Calculated properties

Q: What does r2SCAN on r2SCAN+rVV10 geometries give for a surface Si atom (bonded to H and 2 Si, and to Sn of the adsorbate; level with the adsorbate-free surface's top heavy atom) beside reacted SnCl4 (split into Cl3Sn (on Si) and Cl (on Si)) on 2×1-reconstructed Si(100) slab with both atoms of every dimer singly H-terminated (surface coverage 0.85 nm⁻²) (remark: other products may be lower)?
A: The atoms-in-molecules (AIM) charge on Si in the ground state is 0.45 e and the QTAIM charge of Si in the presence of the core hole, including the hole's charge is -0.54 e.

Task: estimate the r2SCAN on r2SCAN+rVV10 geometries result for a Si atom (in C3H7Cl2Si; bonded to C and 2 Cl, and to O of the surface) of the adsorbed product of the step O-H* + Si(nPr)Cl3 → O-Si(nPr)Cl2* + HCl on α-cristobalite SiO2(101) with 4.9 single silanols per nm² (coverage 0.61 per nm²) (remark: the product may have lower forms).
Answer: atoms-in-molecules (AIM) charge on Si in the ground state 2.94 e, QTAIM charge of Si in the presence of the core hole, including the hole's charge 2.41 e and change in adsorbate Bader electron population from the ground state to the core-hole state (overestimates electron transfer) 0.22